We ran HSE06 on CdMn2SSe2 in Imm2 (remark: not the ground state) and found that its calculated band-gap energy is 1.58 eV.

We ran LDA on C5H10N2Te2 in C2/c (at 2 gigapascals) and found that its hole eff. mass (directional harmonic avg.) is 0.832 m0.

When Mg2GeSn3O6 in Cm is calculated with PBEsol, the E_f is -1.64 eV/atom.

When BaNb5O8 in P4/m (-0.75% biaxial strain parallel to (001)) is calculated with HSE06, the density of electronic states g(E) within roughly 0.4 eV on either side of the Fermi level is 0.121 states/eV per atom, the E(ε) − E(0) is 1.873 meV/atom and the average in-plane stress (σ_xx + σ_yy)/2 (tensile > 0) is -3.299 GPa.